Task: estimate the r²SCAN+rVV10 result for a t-ZrO2 (100) slab in vacuum (P42/nmc, 8 cation layers) (indexed on a 3.6 × 3.6 × 5.2 Å cell, with 3 HF taken up on each face per 37 Å² cell) (remark: not checked against measurements; it may have no barrier to the lower form; sensitive to the arrangement of H; only metastable).
Answer: ⟨d(OH–cation)⟩ for OH shared by 3 cations (lower-vacuum-level surface) 2.28 Å, mean net charge per OH from Bader analysis (bound to 3 cations, lower-vacuum-level face) -0.68 e, mean d(cation–H2O) for H2O bonded to 1 cation on the face with lower E_vac 2.21 Å and average partial charge (Bader) on H2O attached to 1 cation on the face where the vacuum level is lower 0.05 e

Q: What does r²SCAN+rVV10 give for a t-Hf0.5Zr0.5O2 (101) slab in vacuum (P42/nmc, 2 cation layers) (indexed on a 3.6 × 3.6 × 5.2 Å cell, Hf and Zr in alternate planes, with 4 H2O taken up on each face per 45 Å² cell) (remark: not checked against measurements)?
A: The average bond length of surface OH bridging 3 metal atoms is 2.37 Å, the average Bader charge on surface OH groups coordinated to 3 metal atoms is -0.71 e, the ⟨d_M–H2O⟩ for 1-coordinate surface H2O is 2.48 Å and the average Bader charge on surface H2O species coordinated to 1 metal atom is -0.02 e.